{"formula": "interstitially incorporated N₂ molecule in underdense amorphous InGaZnO₄ (density 5.53 g cm⁻³)", "case": "site next to a void, relaxing at q = 0 to an N₂ molecule with no N–metal bonds, Fermi level at the CBM, referenced to gas-phase N₂", "xc": "HSE", "remark": "a learned potential made the glass; not checked against measurements; without dispersion; one site in one model", "formation energy of the defect in the 0 charge state [eV]": 0.25}